{"formula": "β-Si3N4(0001) with surface group densities of 6.0 nm⁻² (OH) and 6.0 nm⁻² (NH)", "case": "reaction O-[C3H9Si]* + Ru(EtCp)2 → O-Ru(EtCp)* + [C3H9Si]EtCp (Ru(EtCp)2 = bis(ethylcyclopentadienyl)ruthenium) at a full inhibitor layer of (dimethylamino)trimethylsilane (bound by SiMe3(NMe2) + H* → SiC3H9* + C2H7N; 2.0 per nm²), 1.50 nm² periodic slab, gas held at 10 Pa", "xc": "transition-state theory on HSE06-D3(BJ)//r2SCAN+rVV10", "remark": "not checked against measurements; from a constrained structure, not a true saddle; the slab has a lower form; with estimated vibrations", "log10 of the rate constant of the reaction from the adsorbed state in s⁻¹ (250 °C)": -40.1}
{"formula": "dried amorphous SiO2 surface exposing strained Si sites (free OH density 1.4 nm⁻²)", "case": "reaction Ru(tmm)(CO)3 → Ru(tmm)(CO)2* + CO (Ru(tmm)(CO)3 = tricarbonyl(trimethylenemethane)ruthenium) at a full inhibitor layer of aniline (bound by aniline → C6H6N* + H*; 1.4 per nm²), less one molecule per cell,, 1.45 nm² periodic slab, gas held at 10 Pa", "xc": "transition-state theory on ωB97M-V//r2SCAN+rVV10", "remark": "not checked against measurements; an unconfirmed saddle; one patch of a glass that a learned potential made; the slab has a lower form; with estimated vibrations", "log10 of the rate constant of the reaction from the adsorbed state in s⁻¹ (250 °C)": -4.2}
{"formula": "bare molybdenum(110)", "case": "reaction [C4H9S]* + GaCl3 → Cl* + [C4H9S]GaCl2* at a full inhibitor layer of butanethiol (bound by BuSH → C4H9S* + ½ H2; 5.9 per nm²), less one molecule per cell,, 1.54 nm² periodic slab, gas held at 10 Pa", "xc": "transition-state theory on rev-vdW-DF2//r2SCAN+rVV10", "remark": "not checked against measurements; from a constrained structure, not a true saddle; the top may be a constrained point on the way into the layer; with estimated vibrations", "log10 of the rate constant of the reaction from the adsorbed state in s⁻¹ (250 °C)": 6.5}
{"formula": "bare ruthenium(0001)", "case": "reaction [C5H14NSi]* + HfCp2Cl2 → Cl* + [C5H14NSi]Hf(C5H5)2Cl* (HfCp2Cl2 = dichlorobis(cyclopentadienyl)hafnium) at a full inhibitor layer of (dimethylamino)trimethylsilane (bound by SiMe3(NMe2) → SiC5H14N* + ½ H2; 1.9 per nm²), 1.57 nm² periodic slab, gas held at 10 Pa", "xc": "transition-state theory on rev-vdW-DF2//r2SCAN+rVV10", "remark": "not checked against measurements; an unconfirmed saddle; with estimated vibrations", "log10 of the rate constant of the reaction from the adsorbed state in s⁻¹ (250 °C)": -2.8}
{"formula": "amorphous HfO2 with 6.7×10¹⁴ OH/cm²", "case": "reaction O-[C3H9Si]* + HfCp(NMe2)3 → O-Hf(C5H5)(NMe2)2* + [C3H9Si]NMe2 (HfCp(NMe2)3 = (cyclopentadienyl)tris(dimethylamido)hafnium) at a full inhibitor layer of (dimethylamino)trimethylsilane (bound by SiMe3(NMe2) + H* → SiC3H9* + C2H7N; 2.5 per nm²), 1.19 nm² periodic slab, gas held at 10 Pa", "xc": "transition-state theory on HSE06-D3(BJ)//r2SCAN+rVV10", "remark": "not checked against measurements; a higher saddle may lie on the way; from a constrained structure, not a true saddle; one patch of a glass that a learned potential made; the true top may be higher; with estimated vibrations", "log10 of the rate constant of the reaction from the adsorbed state in s⁻¹ (250 °C)": -17.3}
{"formula": "amorphous Al2O3 with 7.2×10¹⁴ OH/cm²", "case": "reaction MoCl5 → MoCl4* + Cl* at a full inhibitor layer of butylphosphonic acid (bound by BuPO3H2 + OH* → PC4H10O3* + H2O; 5.4 per nm²), less one molecule per cell,, 1.11 nm² periodic slab, gas held at 10 Pa", "xc": "transition-state theory on HSE06-D3(BJ)//r2SCAN+rVV10", "remark": "not checked against measurements; an unconfirmed saddle; one patch of a glass that a learned potential made; the reference layer relaxed to a lower form; the slab has a lower form; with estimated vibrations", "log10 of the rate constant of the reaction from the adsorbed state in s⁻¹ (400 °C)": -3.7}
{"formula": "H-terminated Si(100)-(2×1), one H per surface dimer atom", "case": "reaction Si-H* + Hf(NMe2)4 → Si-NMe2* + HfH(NMe2)3 (Hf(NMe2)4 = tetrakis(dimethylamido)hafnium) at a full inhibitor layer of butylphosphonic acid (bound by BuPO3H2 + H* → PC4H10O3* + H2; 5.1 per nm²), less one molecule per cell,, 1.18 nm² periodic slab, gas held at 10 Pa", "xc": "transition-state theory on rev-vdW-DF2//r2SCAN+rVV10", "remark": "not checked against measurements; a structure isn't fully relaxed; a surface atom is drawn up, over an unknown barrier; from a constrained structure, not a true saddle; other bonds change too; with estimated vibrations", "log10 of the rate constant of the reaction from the adsorbed state in s⁻¹ (250 °C)": -30.7}
{"formula": "pristine (100) surface of TiN", "case": "reaction pyrrole → C4H4N* + H* (by C-H scission, with the H going to the surface's N), 1.16 nm² periodic slab, gas held at 10 Pa", "xc": "transition-state theory on rev-vdW-DF2//r2SCAN+rVV10", "remark": "this method missed its lab check on sticking probabilities; its electronic state is in doubt; with estimated vibrations", "log10 of the rate constant of the reaction from the adsorbed state in s⁻¹ (250 °C)": 1.9}
{"formula": "amorphous TiO2 with 4.1 OH per nm²", "case": "reaction C5H13O2Si* + H2O → C5H14O3Si + H* at a full inhibitor layer of trimethoxy(propyl)silane (bound by Si(nPr)(OMe)3 + H* → SiC5H13O2* + CH4O; 2.0 per nm²), 1.46 nm² cell, gas at 10 Pa", "xc": "transition-state theory on rev-vdW-DF2//r2SCAN+rVV10", "remark": "r2SCAN+rVV10 missed its lab check on layers' densities and losses; one patch of a glass that a learned potential made; the reference surface relaxed to a lower form", "log10 of the rate constant of the reaction from the adsorbed state in s⁻¹ (250 °C)": -1.8}